Calculated properties

We ran DFT (r2SCAN) on tetragonal Cu₄Si (I4/m) (+1% [110] uniaxial strain) and found that its density of states within about 0.2 eV of the Fermi level is 0.245 states/eV per atom.
We ran hybrid DFT (HSE06) on hexagonal NiCo₆Ge (P-6m2) (+0.75% isotropic strain within the (0001) plane) and found that its density of states within about 0.2 eV of the Fermi level is 0.213 states/eV per atom, its spin polarisation near the Fermi level is -21.63 % and its largest spin moment on one atom is 2.017 μB.
We ran hybrid DFT (HSE06) on tetragonal Pu₂Rh₂In (P4/mbm) (ε = +2.4% along [100], all other strain components zero) and found that its density of states within about 0.2 eV of the Fermi level is 0.445 states/eV per atom, its spin polarisation near the Fermi level is 19.11 % and its largest spin moment on one atom is 4.712 μB.
When trigonal W₂RuPt₂Si₄ (P3m1) is calculated with DFT (LDA), the density of states within about 0.2 eV of the Fermi level is 0.423 states/eV per atom.
When a free-standing 2D crystal of NbWTe₄ (in-plane uniaxial ε = +0.5%, ⊥ shortest lattice translation) is calculated with DFT (PBEsol), the density of states within about 0.2 eV of the Fermi level is 0.715 states/eV per atom, the energy relative to the unstrained cell is 0.216 meV/atom and the uniaxial stress, positive in tension is 0.393 N/m.
We ran vdW-DF2 on In3B2As2Sb3 (Cm) and found that its density of states within about 0.2 eV of the Fermi level is 0.088 states/eV per atom.
When MgCuO2 (I4mm) (on the lattice of MgSnO2) is calculated with vdW-DF3-opt2, the density of states within about 0.2 eV of the Fermi level is 0.191 states/eV per atom and the mean Fermi velocity is 6.223 10⁵ m/s.
We ran DFT (PBEsol) on orthorhombic Cu₆In₂SnSb (Pmm2) and found that its density of states within about 0.2 eV of the Fermi level is 0.307 states/eV per atom.
When monoclinic Sr₂WTiO₆ (C2/m) (ε = -2.4% along [100], all other strain components zero) is calculated with DFT (r2SCAN), the density of states within about 0.2 eV of the Fermi level is 0.280 states/eV per atom, the energy relative to the unstrained cell is 7.834 meV/atom and the uniaxial stress, positive in tension is -8.109 GPa.
We ran DFT (r2SCAN) on Pt7Ni (Fm-3m) and found that its density of states within about 0.2 eV of the Fermi level is 1.398 states/eV per atom, its spin polarisation near the Fermi level is -32.42 % and its largest spin moment on one atom is 1.123 μB.
We ran rev-vdW-DF2 on rhombohedral SrCd₂Au₂Al₂ (R-3m) and found that its density of states within about 0.2 eV of the Fermi level is 0.407 states/eV per atom.
We ran DFT (PBEsol) on orthorhombic LuFeSi (Cmcm) and found that its density of states within about 0.2 eV of the Fermi level is 0.794 states/eV per atom, its spin polarisation near the Fermi level is -21.91 %, its shear modulus (Hill average) is 74.34 GPa, its Young's modulus (Hill average) is 187.8 GPa, its largest spin moment on one atom is 0.943 μB and its energy relative to the Pnma structure is 52.30 meV/atom.
When orthorhombic ScPtAlGe (Cmcm) is calculated with vdW-DF3-opt2, the density of states within about 0.2 eV of the Fermi level is 0.354 states/eV per atom.
When monoclinic Ga₃BP₂Sb₂ (Cm) (+1.5% shear deformation between [100] and [010]) is calculated with DFT (PBEsol), the density of states within about 0.2 eV of the Fermi level is 0.082 states/eV per atom, the energy relative to the unstrained cell is 0.686 meV/atom and the shear stress is 0.649 GPa.
When tetragonal Pt₅AuP (P4/mmm) is calculated with DFT (r2SCAN), the density of states within about 0.2 eV of the Fermi level is 0.658 states/eV per atom, the shear modulus (Hill average) is 54.18 GPa, the Young's modulus (Hill average) is 150.8 GPa, the elastic constant C11 is 296.2 GPa, the elastic constant C12 is 247.8 GPa and the elastic constant C13 is 172.6 GPa.
We ran vdW-DF-C09 on monoclinic Ti₂PtSe₆ (C2/m) (at p = 4.5 GPa) and found that its density of states within about 0.2 eV of the Fermi level is 0.263 states/eV per atom.
We ran hybrid DFT (HSE06) on tetragonal La₂Pd₂In (P4/mbm) and found that its density of states within about 0.2 eV of the Fermi level is 0.401 states/eV per atom.
When orthorhombic Pt₂CuZn (Pmmm) is calculated with HSEsol, the density of states within about 0.2 eV of the Fermi level is 0.240 states/eV per atom and the mean Fermi velocity is 10.90 10⁵ m/s.
When monoclinic Ca₂NiN₂ (C2/m) (ε = +1% along [010], all other strain components zero) is calculated with DFT (LDA), the density of states within about 0.2 eV of the Fermi level is 0.412 states/eV per atom.
When BaHgIn (C2/m) is calculated with N12, the density of states within about 0.2 eV of the Fermi level is 0.605 states/eV per atom.
When MnPt7 (Cmmm) (+0.75% biaxial strain in the (001) plane) is calculated with DFT (PBEsol), the density of states within about 0.2 eV of the Fermi level is 1.217 states/eV per atom, the spin polarisation near the Fermi level is 21.45 %, the largest spin moment on one atom is 3.637 μB, the energy relative to the unstrained cell is 1.337 meV/atom and the mean in-plane stress, positive in tension is 1.938 GPa.
We ran SG4 on Sr2CoGe (R3m) (-2% uniaxial strain along [0001]) and found that its density of states within about 0.2 eV of the Fermi level is 1.048 states/eV per atom, its energy relative to the unstrained cell is 1.571 meV/atom and its uniaxial stress, positive in tension is -0.760 GPa.
When tetragonal Zr₅In₂Ge (I4/mmm) (same cell size and shape as Zr₅In₂Sn) is calculated with DFT (r2SCAN), the density of states within about 0.2 eV of the Fermi level is 0.837 states/eV per atom.
When trigonal Hf₅TaNbC₃ (P3m1) is calculated with vdW-DF3-opt1, the density of states within about 0.2 eV of the Fermi level is 0.595 states/eV per atom.